{"formula": "IrRhCoAl3", "sg": "Pmm2, orthorhombic", "case": "Vac_Ir^0 defect (next to 8 Al, 2 Co and 4 Ir), 48-atom cell", "xc": "N12", "electronic density of states near the Fermi level (within about 0.4 eV) [states/eV per atom]": 0.348, "highest spin magnetic moment among all atomic sites [Bohr magnetons]": 0.001}
{"formula": "Mg5PdAl", "sg": "P4/mmm", "case": "Sn substituting for Mg (14-fold site), 1 in 20", "xc": "r2SCAN+rVV10", "electronic density of states near the Fermi level (within about 0.4 eV) [states/eV per atom]": 0.319}
{"formula": "Ti4CuGaN2", "sg": "P-6m2, hexagonal", "case": "Vac_Ti^0 defect (site 1 of 2), 32-atom cell", "xc": "WC", "electronic density of states near the Fermi level (within about 0.4 eV) [states/eV per atom]": 0.598}
{"formula": "Zr5Sn4", "sg": "P63/mcm", "case": "Pb substituting for Sn (8-fold site), 6.25% Pb", "xc": "EV93", "electronic density of states near the Fermi level (within about 0.4 eV) [states/eV per atom]": 0.600}